* α-quartz SiO2 in P3221, interstitial Ag, charge 0, spin 1/2, about C2 symmetry, nucleus: O with 2 Si at 1.60 to 1.63 Å, 3.68 Å from the atom with the most spin, mean of 2 alike: HSE06 (remark: this charge is never the stable one) principal component of A(¹⁷O) with the smallest absolute value -8.46 MHz, principal component of A(¹⁷O) with the second-largest magnitude -8.55 MHz, ¹⁷O A-tensor eigenvalue of largest magnitude -13.0 MHz, core-polarization contribution to the ¹⁷O isotropic hyperfine coupling constant 0.82 MHz
* monoclinic HfO2 in #14, N substituting for O next to an interstitial H atom (N_O–H_i), charge +1, spin 1/2, on the O site with 3 Hf at a mean 2.08 Å, about C1 symmetry, nucleus: O with 4 Hf at 2.16 to 2.30 Å and 1 H at 2.38 Å, 2.87 Å from the atom with the most spin: HSE06 (remark: this charge is never the stable one) principal component of A(¹⁷O) with the smallest absolute value -0.62 MHz, principal component of A(¹⁷O) with the second-largest magnitude -0.64 MHz, ¹⁷O A-tensor eigenvalue of largest magnitude -11.4 MHz, core-polarization contribution to the ¹⁷O isotropic hyperfine coupling constant 2.79 MHz